Simulation summary

freestanding (001)-oriented tetragonal HfO2 (P42/nmc) thin film with a thickness of 6 cation layers, indexed on a 3.6 × 3.6 × 5.2 Å cell, with 2 HCl taken up on each face per 25 Å² cell by LDA on r2SCAN+rVV10 geometries (remark: not checked against measurements; the bare film is only metastable) => energy change from the bare film (per HCl taken up, negative if favorable) -1.766 eV
polar orthorhombic (Pca21) HfO2 with Mg on 6.25% of the cation sites and compensating vacancies on 3.12% of the O sites, (001) film at -2% biaxial strain, one quasi-random Hf30Mg2O62 cell by r²SCAN (remark: not checked against measurements) => calculated band gap (counting any defect levels) 4.4 eV
a free-standing (101) film of 4 cation layers cut from anatase (I41/amd) TiO2, 2×1 cell, with 1 × (3 O replaced by 2 N) on each face per 39 Å² cell by HSE06 on r2SCAN+rVV10 geometries (remark: not checked against measurements; the k-mesh can miss a band edge) => ionisation energy (mean of both faces) 6.85 eV, electron affinity (mean of both faces) 3.51 eV, calculated band gap (counting any surface states) 3.3 eV
Mo(N(CH3)2)4 adsorbed on Si-terminated tetragonal MoSi2(112) precovered with 4.8 I per nm², 1.65 nm² cell by optB88-vdW//rev-vdW-DF2 (remark: the same calculation in rev-vdW-DF2 missed its lab check on clean surfaces; includes a transfer of charge that depends on the cell, and is probably overstated) => adsorption energy (negative if bound) -1.82 eV
slab model of the orthorhombic Pca21 Hf0.5Zr0.5O2 (101) surface (free-standing, 8 cation layers), polar axis c, Hf and Zr in alternate planes, with 1 HF taken up on each face per 37 Å² cell by HSE06 on r2SCAN+rVV10 geometries (remark: not checked against measurements; the bare film is only metastable; it may have no barrier to the lower form; sensitive to the arrangement of H; only metastable) => change in ionisation energy from the bare film (from the bulk band edge, mean of both faces) 1.22 eV
bare (110) surface of GaP, etch step *GaCl + Cl2(g) → *GaCl-Cl + Cl (on 1 P), where Cl is shared with Ga (Cl2 splitting its Cl-Cl bond; once the site has reacted with 1 Cl2), 1.25 nm² cell by rev-vdW-DF2//r2SCAN+rVV10 (remark: not checked against measurements) => adsorption energy before reaction (negative if bound) -0.60 eV, reaction energy (from the separated reactants to the product) -2.03 eV
alpha-cristobalite SiO2 (101) surface carrying 4.9 × 10¹⁴ single silanols/cm², loss peak (mostly the O-H stretch of weakly hydrogen-bonded OH bonded to Si; the higher in wavenumber of 2 such) in the infrared difference spectrum (after less before, reacting groups only, field normal to the surface, 20 cm-1 line width) of the step O-H* + Hf(MeCp)2Me(OMe) → O-Hf(MeCp)2(OMe)* + CH4, 1.6 nm² cell by r2SCAN+rVV10 (remark: such values missed their lab check in r2SCAN+rVV10; the product may have lower forms) => harmonic wavenumber 3773 cm-1
(Ga, Mo) co-doped anatase TiO2 (2 Ga_Ti + 1 Mo_Ti in 16 f.u.), lowest arrangement found, stress-free by r2SCAN+rVV10 (remark: this method missed its lab check; these methods wrongly put other TiO2 phases below rutile) => energy relative to the rutile phase 34.0 meV per formula unit
splitting of SiI2CH2CHCH2* into CH2CHCH2* and SiI2* on the (010) face of NiSi terminated by nickel and silicon (b the shortest axis, c the longest) by r2SCAN+rVV10//rev-vdW-DF2 (remark: not checked against measurements) => reaction energy (each species adsorbed separately) -0.06 eV
initially clean Mo(110) surface with S at a coverage of 14.3 × 10¹⁴ cm⁻², recoil ejection of S from the surface, kick along the outward normal to the S atom, which has 1 S-Mo bond to the surface and is outermost, 0.84 nm² cell at 0 K by r²SCAN => length of its S-Mo bond to the surface (before the kick) 2.13 Å, Bader charge of the kicked S (before the kick) -0.46 e, mean Bader charge of the Mo bonded to it (before the kick) 1.23 e
amorphous gallium-zinc oxide (1:5 Ga:Zn), Zn atom (bonded to 4 O; 3.40 Å from the defect) at an O vacancy (charge 0; the missing O was bonded to 2 Ga and 1 Zn; nearest metals Ga at 1.6 Å, Ga at 1.8 Å, Zn at 2.5 Å, Zn at 3.0 Å and Zn at 3.4 Å) by HSE06 on r2SCAN geometries (remark: such values missed their lab check; a learned potential made the glass) => quadrupole coupling C_Q of ⁶⁷Zn 26.3 MHz
amorphous indium-zinc oxide (2:1 In:Zn), H atom (neighbours In at 1.81 Å (which has 4 O), In at 2.02 Å (3 O); nearest O at 2.45 and 2.69 Å) at an O vacancy with one H 2.7 Å away (charge 0; as H on metal; the missing O was bonded to 3 In; the metals nearest to the vacant site are In at 1.7 Å, Zn at 2.4 Å, In at 2.5 Å, Zn at 2.5 Å and Zn at 3.2 Å) by HSE06 on r2SCAN geometries (remark: not checked against measurements; a learned potential made the glass; the structure isn't a minimum in HSE06; it may ionize in a larger cell; this form is never the stable one in HSE06) => isotropic ¹H hyperfine coupling 178 MHz, principal ¹H hyperfine value (smallest in size) 177 MHz, principal ¹H hyperfine value (middle in size) 178 MHz, principal ¹H hyperfine value (largest in size) 181 MHz
amorphous oxide with a metal composition of In:Ga:Zn = 1:4:1, Ga atom (bonded to 4 O at 1.85 to 1.86 Å), defect-free, quenched sample 6 by r²SCAN (remark: such values missed their lab check; a learned potential made the glass) => quadrupole coupling C_Q of ⁷¹Ga -10.9 MHz, field-gradient asymmetry η 0.27
initially clean Ir(100) after adsorption of 3.4 I atoms per nm², reaction 1/2 I2(g) → I(surface), 1.18 nm² cell by RPBE//r2SCAN+rVV10 (remark: r2SCAN+rVV10 missed its lab check) => mean reaction energy (from zero up to this coverage) -1.67 eV, mean reaction energy (from 0.9 per nm² up to this coverage) -1.63 eV
rearranged form of bare β-Si3N4(0001), recoil ejection of Si from the surface, kick 25° from the outward normal at a random open azimuth to the Si atom, which has 3 Si-N bonds to the surface and lies 0.66 Å below the highest atom, 1.50 nm² cell at 0 K, one trajectory after a recoil of 19.74 eV by r2SCAN molecular dynamics => gain in potential energy (at 5.54 fs) 2.41 eV, gain in potential energy (at 10.6 fs) 3.21 eV, gain in potential energy (at 15.83 fs) 4.56 eV, gain in potential energy (at 21.36 fs) 6.11 eV, gain in potential energy (at 27.48 fs) 8.23 eV, gain in potential energy (at 34.59 fs) 10.22 eV
amorphous In-Ga-Zn oxide (In:Ga:Zn = 5:1:6), In atom (bonded to 5 O; 2.52 Å from the defect) at interstitial H (charge -1; as a hydroxyl; nearest metals Zn at 2.3 Å, In at 2.5 Å, Ga at 2.8 Å, In at 3.0 Å and Zn at 3.2 Å) by r²SCAN (remark: such values missed their lab check, which had only other elements; a learned potential made the glass; it may ionize in a larger cell; metals trap two of the electrons, and in HSE06 such forms are almost never as stable as charge +1; includes a lasting rearrangement of the glass; the sign means little, as η is near 1) => quadrupole coupling C_Q of ¹¹⁵In -230 MHz, field-gradient asymmetry η 0.93